Calculated properties

According to HSE06, a Si–N defect pair (Si_{C}–N_{C}) in 4H-silicon carbide (4H polytype, charge 0, spin 1/2, on the hexagonal site of C and the quasi-cubic site of C, about Cs symmetry, nucleus: Si with 2 C at 1.87 Å, 1 N at 1.91 Å and 1 Si at 2.17 Å, with the most spin) (remark: this charge is never the stable one; the isotropic part lacks core polarization) has a ²⁹Si principal hyperfine coupling constant (smallest in magnitude) of -92.9 MHz, a ²⁹Si hyperfine parameter A2 (principal values ordered by magnitude) of -94.3 MHz and a largest-magnitude principal value of the ²⁹Si hyperfine tensor of -142 MHz.